According to RPBE-D3//r²SCAN+rVV10, CoCp2 adsorbed on Si(100)-(2×1), with one NH2 and one H on each dimer, and every NH2 on the same side of the row (coverage 0.85 per nm², intact) (remark: not checked against measurements) has an adsorption energy (negative if bound) of -0.59 eV.
According to optB88-vdW//rev-vdW-DF2, Ru(MeCp)2 adsorbed on Ru(0001) precovered with 10.1 H per nm² (1.59 nm² cell) (remark: the same calculation in rev-vdW-DF2 missed its lab check on clean surfaces; the search may have missed a lower arrangement of the layer) has an adsorption energy (negative if bound) of -1.11 eV and a change in adsorption energy from the clean surface (positive if weaker) of 0.15 eV.
According to ωB97M-V//r²SCAN+rVV10, BCl3 adsorbed on AlN(0001), with three F for every four top Al atoms (coverage 1.00 per nm², intact) (remark: not checked against measurements; the slab has an unscreened polarization field; a bond of the surface opens) has an adsorption energy (negative if bound) of -2.01 eV.
At the optB88-vdW//rev-vdW-DF2 level, Al(CH2CHCH2)Cl2 adsorbed on Al-terminated NiAl(100) (remark: the same calculation in rev-vdW-DF2 missed its lab check) shows an adsorption energy (negative if bound) of -3.32 eV and a formation energy (against Al(s), CH4(g), HCl(g) and H2(g)) of -2.36 eV.
According to optB88-vdW//rev-vdW-DF2, (CH3)3CNH2 on Rh(111) with 1.9 preadsorbed MeCp ligands per nm² (1.57 nm² cell) (remark: the same calculation in rev-vdW-DF2 missed its lab check on clean surfaces) has an adsorption energy (negative if bound) of -1.39 eV.
According to optB88-vdW//rev-vdW-DF2, Al(CH3CH(CH2)CH3)I2 adsorbed on Al/Cu-terminated η2-CuAl(001) (axes b < c < a) (remark: the same calculation in rev-vdW-DF2 missed its lab check) has an adsorption energy (negative if bound) of -2.60 eV and a formation energy (against Al(s), CH4(g), HI(g) and H2(g)) of -2.22 eV.
At the HSE06-D3//r²SCAN+rVV10 level, SiMe3(NMe2) adsorbed on bare β-Si3N4(10-10) (coverage 0.76 per nm², intact) (remark: not checked against measurements; a bond of the surface opens) shows an adsorption energy (negative if bound) of -3.27 eV.
According to HSE06-D3//r²SCAN+rVV10, F2 adsorbed on bare bixbyite In2O3(111) (coverage 0.56 per nm², intact) (remark: not checked against measurements; at best metastable, as a reacted form is lower in r2SCAN+rVV10) has an adsorption energy (negative if bound) of 0.08 eV.
According to RPBE//rev-vdW-DF2, Co(acac)3 adsorbed on Co/Si-terminated CoSi(100) precovered with 20.5 Co per nm² (1.56 nm² cell, acac: acetylacetonate) (remark: the same calculation in rev-vdW-DF2 missed its lab check on clean surfaces; may include the slab's own magnetism) has an adsorption energy (negative if bound) of 1.33 eV and a change in adsorption energy from the clean surface (positive if weaker) of 0.54 eV.
At the r²SCAN+rVV10//rev-vdW-DF2 level, CH3CH(CH3)OH on CO/Ir(111) at a precoverage of 7.8 CO/nm² (1.03 nm² cell) (remark: the same calculation in rev-vdW-DF2 missed its lab check on clean surfaces; the layer rearranges into a higher form than its reference, and a lower one may exist) shows an adsorption energy (negative if bound) of -0.79 eV and a change in adsorption energy from the clean surface (positive if weaker) of 0.30 eV.
According to ωB97M-V//r²SCAN+rVV10, ClF3 on the (111) face of fluorinated bixbyite Y2O3 with 3.1 bridging F/nm² (coverage 0.52 per nm², intact) (remark: not checked against measurements; at best metastable, as a reacted form is lower in r2SCAN+rVV10) has an adsorption energy (negative if bound) of -1.64 eV.
At the RPBE//rev-vdW-DF2 level, Co(EtCp)2 adsorbed on Si-terminated CoSi2(111) precovered with 2.0 (EtCp) per nm² (1.49 nm² cell) (remark: the same calculation in rev-vdW-DF2 missed its lab check on clean surfaces; the search may have missed a lower arrangement of the layer) shows an adsorption energy (negative if bound) of 0.36 eV.